DFT results

We ran r²SCAN on K3Ir2O6 [R-3, rhombohedral] and found that its effective density of states in the valence band at room temperature is 4.8e+20 per cm³, its VB1–VB2 splitting in the spin channel of the VBM is 0.00 eV and its separation of the valence-band edges of the two spin channels is 0.03 eV.
We ran r2SCAN+U on FeThF6 [I4/mmm] and found that its effective density of states in the valence band at room temperature is 1.5e+21 per cm³ and its separation of the valence-band edges of the two spin channels is 1.89 eV.
We ran r2SCAN+U on SrBi4Fe5O15 [P1] and found that its effective density of states in the valence band at room temperature is 8.7e+19 per cm³, its VB1–VB2 splitting in the spin channel of the VBM is 0.00 eV and its separation of the valence-band edges of the two spin channels is 0.06 eV.
We ran r²SCAN on CdCr2SeS3 [Imm2, orthorhombic] and found that its effective density of states in the valence band at room temperature is 2.4e+20 per cm³, its VB1–VB2 splitting in the spin channel of the VBM is 0.00 eV and its separation of the valence-band edges of the two spin channels is 0.06 eV.
When RbCuGaF6 [C2] is calculated with r²SCAN, the effective density of states in the valence band at room temperature is 1.4e+21 per cm³, the VB1–VB2 splitting in the spin channel of the VBM is 0.98 eV and the separation of the valence-band edges of the two spin channels is 0.77 eV.
We ran r2SCAN+U+rVV10 on Cs2NiBr5 [I4mm, tetragonal] and found that its effective density of states in the valence band at room temperature is 1.8e+20 per cm³, its VB1–VB2 splitting in the spin channel of the VBM is 0.00 eV and its separation of the valence-band edges of the two spin channels is 0.03 eV.
When Rb3LaNp2Te6 [C2/m, monoclinic] is calculated with r2SCAN+rVV10, the effective density of states in the valence band at room temperature is 1.1e+19 per cm³, the VB1–VB2 splitting in the spin channel of the VBM is 0.26 eV and the separation of the valence-band edges of the two spin channels is 0.93 eV.
We ran r2SCAN+U on Ba2CuZnMn2F14 [C2/c, monoclinic] and found that its effective density of states in the valence band at room temperature is 1e+21 per cm³, its VB1–VB2 splitting in the spin channel of the VBM is 0.00 eV and its separation of the valence-band edges of the two spin channels is 0.91 eV.
We ran r2SCAN+U+rVV10 on Cs3KCr2Br9 [P-3m1, trigonal] and found that its effective density of states in the valence band at room temperature is 4.6e+19 per cm³, its VB1–VB2 splitting in the spin channel of the VBM is 1.25 eV and its separation of the valence-band edges of the two spin channels is 1.33 eV.
When Li4MnV3O8 [C2/m, monoclinic] is calculated with r2SCAN+U, the effective density of states in the valence band at room temperature is 1.5e+20 per cm³, the VB1–VB2 splitting in the spin channel of the VBM is 0.08 eV and the separation of the valence-band edges of the two spin channels is 0.22 eV.
When Ba3YAl2O8 [P2/c, monoclinic] is calculated with r²SCAN, the effective density of states in the valence band at room temperature is 4.1e+20 per cm³, the VB1–VB2 splitting in the spin channel of the VBM is 0.00 eV and the separation of the valence-band edges of the two spin channels is 0.04 eV.
We ran r2SCAN+U on Rb2WF7 [Pmn21] and found that its effective density of states in the valence band at room temperature is 1.1e+21 per cm³ and its VB1–VB2 splitting in the spin channel of the VBM is 0.00 eV.
When CaUGe2O7 [C2, monoclinic] is calculated with r2SCAN+U, the effective density of states in the valence band at room temperature is 8e+20 per cm³, the VB1–VB2 splitting in the spin channel of the VBM is 0.03 eV and the separation of the valence-band edges of the two spin channels is 2.55 eV.
We ran r²SCAN on NaAmMo2O8 [I-4, tetragonal] and found that its effective density of states in the valence band at room temperature is 2.8e+21 per cm³, its VB1–VB2 splitting in the spin channel of the VBM is 0.00 eV and its separation of the valence-band edges of the two spin channels is 1.76 eV.
When CsSrCrCl6 [P312, trigonal] is calculated with r2SCAN+U+rVV10, the effective density of states in the valence band at room temperature is 9.4e+20 per cm³, the VB1–VB2 splitting in the spin channel of the VBM is 0.00 eV and the separation of the valence-band edges of the two spin channels is 0.19 eV.
We ran r²SCAN on EuAgMo2O8 [I-4] and found that its effective density of states in the valence band at room temperature is 1.1e+21 per cm³, its VB1–VB2 splitting in the spin channel of the VBM is 0.00 eV and its separation of the valence-band edges of the two spin channels is 0.06 eV.
We ran r²SCAN on Gd3FeAlS7 [P6_3, hexagonal] and found that its effective density of states in the valence band at room temperature is 1.7e+20 per cm³, its VB1–VB2 splitting in the spin channel of the VBM is 0.80 eV and its separation of the valence-band edges of the two spin channels is 0.01 eV.
When Cr2Ti3Sb(PO4)6 [P1] is calculated with r2SCAN+U, the effective density of states in the valence band at room temperature is 1.5e+21 per cm³, the VB1–VB2 splitting in the spin channel of the VBM is 0.73 eV and the separation of the valence-band edges of the two spin channels is 0.01 eV.
When CmAt2 [R3m] is calculated with r2SCAN+rVV10, the effective density of states in the valence band at room temperature is 8.1e+18 per cm³, the VB1–VB2 splitting in the spin channel of the VBM is 2.19 eV and the separation of the valence-band edges of the two spin channels is 2.50 eV.
When Na3CmCl6 [R3, rhombohedral] is calculated with r2SCAN+rVV10, the effective density of states in the valence band at room temperature is 1.5e+20 per cm³, the VB1–VB2 splitting in the spin channel of the VBM is 0.00 eV and the separation of the valence-band edges of the two spin channels is 0.60 eV.
We ran r²SCAN on Ac2PuO6 [Pnnm, orthorhombic] and found that its effective density of states in the valence band at room temperature is 4.1e+20 per cm³, its VB1–VB2 splitting in the spin channel of the VBM is 0.00 eV and its separation of the valence-band edges of the two spin channels is 1.10 eV.
When CaCuHg2F8 [P-1] is calculated with r²SCAN, the effective density of states in the valence band at room temperature is 9.5e+20 per cm³, the VB1–VB2 splitting in the spin channel of the VBM is 0.35 eV and the separation of the valence-band edges of the two spin channels is 0.24 eV.
We ran r2SCAN+rVV10 on Cs3La2NpTe6 [C2/m, monoclinic] and found that its effective density of states in the valence band at room temperature is 2.3e+19 per cm³, its VB1–VB2 splitting in the spin channel of the VBM is 0.18 eV and its separation of the valence-band edges of the two spin channels is 0.68 eV.
When CsDyMnCl6 [P312] is calculated with r2SCAN+U+rVV10, the effective density of states in the valence band at room temperature is 7.4e+20 per cm³, the VB1–VB2 splitting in the spin channel of the VBM is 0.00 eV and the separation of the valence-band edges of the two spin channels is 1.05 eV.
When K3MoF8 [C2/c] is calculated with r2SCAN+U, the effective density of states in the valence band at room temperature is 1.3e+21 per cm³, the VB1–VB2 splitting in the spin channel of the VBM is 0.00 eV and the separation of the valence-band edges of the two spin channels is 1.57 eV.
When KLiMnBr6 [P312, trigonal] is calculated with r2SCAN+U+rVV10, the effective density of states in the valence band at room temperature is 4.5e+20 per cm³, the VB1–VB2 splitting in the spin channel of the VBM is 0.00 eV and the separation of the valence-band edges of the two spin channels is 0.08 eV.
We ran r2SCAN+U on SrMn(SO4)2 [R-3, rhombohedral] and found that its effective density of states in the valence band at room temperature is 3.8e+20 per cm³, its VB1–VB2 splitting in the spin channel of the VBM is 0.12 eV and its separation of the valence-band edges of the two spin channels is 1.33 eV.
We ran r2SCAN+rVV10 on C12H16FeN2O8 [P-1] and found that its effective density of states in the valence band at room temperature is 1e+21 per cm³, its VB1–VB2 splitting in the spin channel of the VBM is 2.67 eV and its separation of the valence-band edges of the two spin channels is 1.12 eV.
We ran r²SCAN on K2BaPuF8 [I-4m2, tetragonal] and found that its effective density of states in the valence band at room temperature is 1.9e+21 per cm³, its VB1–VB2 splitting in the spin channel of the VBM is 0.14 eV and its separation of the valence-band edges of the two spin channels is 1.94 eV.
We ran r2SCAN+rVV10 on Pb2US4 [Pbam, orthorhombic] and found that its effective density of states in the valence band at room temperature is 4.2e+20 per cm³, its VB1–VB2 splitting in the spin channel of the VBM is 0.00 eV and its separation of the valence-band edges of the two spin channels is 0.83 eV.
We ran r2SCAN+U+rVV10 on NbMoBr6Cl4 [P1, triclinic] and found that its effective density of states in the valence band at room temperature is 2.6e+20 per cm³, its VB1–VB2 splitting in the spin channel of the VBM is 0.31 eV and its separation of the valence-band edges of the two spin channels is 0.36 eV.
When Li2UBr6 [C2/m, monoclinic] is calculated with r2SCAN+U, the effective density of states in the valence band at room temperature is 2.9e+20 per cm³, the VB1–VB2 splitting in the spin channel of the VBM is 0.03 eV and the separation of the valence-band edges of the two spin channels is 0.54 eV.